DFT results

rhombohedral In₃Se in R3̄m, No. 166 by LDA (remark: doubtful: it includes the strain energy of another functional's geometry) → relative energy vs. the Imm2 polymorph -40.87 meV atom⁻¹